[r²SCAN] Pd2CuCd intermetallic [No. 123]: ρ = 10.75 g/cc, energy above the convex hull of competing phases = -6 meV/atom, cohesive energy of the solid = 3.60 eV atom⁻¹, electronic DOS g(E_F) = 0.23 per eV per atom
[GGA-PBEsol] CaPbLu2O5 (calcium lead lutetium oxide) [No. 63]: ρ = 8.81 g/cc
[r²SCAN] Re4CoAl3 intermetallic [No. 123]: ρ = 13.52 g/cc, energy above the convex hull of competing phases = 15 meV/atom, cohesive energy of the solid = 6.06 eV atom⁻¹, electronic DOS g(E_F) = 0.45 per eV per atom
[r²SCAN] ScCu2Si2 (scandium copper silicide) [No. 139]: ρ = 5.23 g/cc, energy above the convex hull of competing phases = -35 meV/atom, cohesive energy of the solid = 4.76 eV atom⁻¹, electronic DOS g(E_F) = 0.20 per eV per atom
[r²SCAN] KCa2Tl intermetallic [No. 225]: ρ = 4.08 g/cc, energy above the convex hull of competing phases = 156 meV/atom, cohesive energy of the solid = 1.95 eV atom⁻¹
[r²SCAN] Rb2SiTe2S [No. 12]: ρ = 3.60 g/cc, cohesive energy of the solid = 3.23 eV atom⁻¹
[r²SCAN] SrCaPb intermetallic [No. 62]: ρ = 5.19 g/cc, energy above the convex hull of competing phases = -45 meV/atom, cohesive energy of the solid = 2.99 eV atom⁻¹
[r2SCAN+D4] SiPH4I3 [No. 1]: ρ = 3.48 g/cc, energy above the convex hull of competing phases = 99 meV/atom